DFT results

CaLa2Y2 (space group R-3m, #166) | r²SCAN | avg. Bader vol. (Ca): 25.2 Å3 | avg. Bader vol. (La): 46.6 Å3 | avg. Bader vol. (Y): 33.8 Å3